First-principles data

compound; symmetry; functional; remark; energy of mixing ΔE_mix (reference states: TiIrAs and TiCoAs, both in space group F4̄3m) [meV/atom]
Ti₄CoIr₃As₄; P4̄3m; r2SCAN+rVV10; doubtful: it includes the strain energy of another functional's geometry; 17.43